{"compound": "w-Zn0.67Mg0.33O with 4.17% Zr and 4.17% compensating vacancies on the cation sublattice", "system": "stress-free, one quasi-random Zn28Mg16Zr2O48 cell", "method": "HSE06", "remark": "not checked against measurements", "c-axis longitudinal speed of sound under open-circuit conditions [km s⁻¹]": 5.87}
{"compound": "w-Al0.75Sc0.25N:Y with Y at 16.7% of cation sites", "system": "(0001) film at +1% biaxial strain, one quasi-random Al28Sc12Y8N48 cell", "method": "r²SCAN+rVV10", "remark": "not checked against measurements", "c-axis longitudinal speed of sound under open-circuit conditions [km s⁻¹]": 8.00}
{"compound": "w-ZnO:Mg with Mg at 16.7% of cation sites", "system": "(0001) film at +3% biaxial strain, one quasi-random Zn40Mg8O48 cell", "method": "r²SCAN+rVV10", "remark": "not checked against measurements", "c-axis longitudinal speed of sound under open-circuit conditions [km s⁻¹]": 5.98}
{"compound": "wurtzite Al0.75Sc0.25N with Ga on 8.33% of the cation sites", "system": "stress-free, one quasi-random Al32Sc12Ga4N48 cell", "method": "HSE06", "c-axis longitudinal speed of sound under open-circuit conditions [km s⁻¹]": 9.09}
{"compound": "w-Al0.75Sc0.25N with 6.25% Si and 2.08% compensating vacancies on the cation sublattice", "system": "stress-free, one quasi-random Al32Sc12Si3N48 cell", "method": "r2SCAN", "c-axis longitudinal speed of sound under open-circuit conditions [km s⁻¹]": 9.26}
{"compound": "w-AlN:Er with Er at 8.33% of cation sites", "system": "stress-free, one quasi-random Al44Er4N48 cell", "method": "PBEsol", "c-axis longitudinal speed of sound under open-circuit conditions [km s⁻¹]": 9.16}
{"compound": "w-AlN:B with B at 16.7% of cation sites", "system": "(0001) film at +1% biaxial strain, one quasi-random Al40B8N48 cell", "method": "r²SCAN+rVV10", "remark": "not checked against measurements", "c-axis longitudinal speed of sound under open-circuit conditions [km s⁻¹]": 11.14}
{"compound": "wurtzite ZnO with 4.17% of the anions replaced by Se", "system": "stress-free, Zn48O46Se2 cell", "method": "r2SCAN", "remark": "not checked against measurements", "c-axis longitudinal speed of sound under open-circuit conditions [km s⁻¹]": 6.39}
{"compound": "w-Zn0.67Mg0.33O with 8.33% Y and 4.17% compensating vacancies on the cation sublattice", "system": "stress-free, one quasi-random Zn26Mg16Y4O48 cell", "method": "HSE06", "remark": "not checked against measurements", "c-axis longitudinal speed of sound under open-circuit conditions [km s⁻¹]": 6.35}
{"compound": "w-GaN:Sc with Sc at 45.8% of cation sites", "system": "stress-free, one quasi-random Ga26Sc22N48 cell", "method": "HSE06", "remark": "not checked against measurements", "c-axis longitudinal speed of sound under open-circuit conditions [km s⁻¹]": 6.89}
{"compound": "Li-Zr co-doped wurtzite GaN with 2.08% Li and 4.17% Zr on the cation sites", "system": "stress-free, one quasi-random Ga45Zr2LiN48 cell", "method": "LDA", "remark": "not checked against measurements", "c-axis longitudinal speed of sound under open-circuit conditions [km s⁻¹]": 7.78}
{"compound": "Y-doped wurtzite AlN with Y on 16.7% of cation sites, filling adjacent (0001) planes one after another", "system": "stress-free, Al40Y8N48 cell", "method": "LDA", "c-axis longitudinal speed of sound under open-circuit conditions [km s⁻¹]": 9.26}